Computed values

Compound; Symmetry; System; Method; Result
VN; P63mc; (0001) in-plane biaxial strain of +1.5%, no out-of-plane cell relaxation; optB88-vdW; "density of states at the Fermi level 0.545 states/eV per atom; mean Fermi velocity 2.130 10⁵ m/s; energy relative to the unstrained cell 6.107 meV/atom; mean in-plane stress, positive in tension 6.256 GPa"
Pb2ZrHfO6; P4/mmm; -; SevenNet-0 (machine-learned potential); "shear modulus (Hill average) 74.11 GPa; Young's modulus (Hill average) 192.9 GPa; elastic constant C11 255.6 GPa; elastic constant C12 137.2 GPa; elastic constant C13 92.85 GPa; elastic constant C33 300.0 GPa"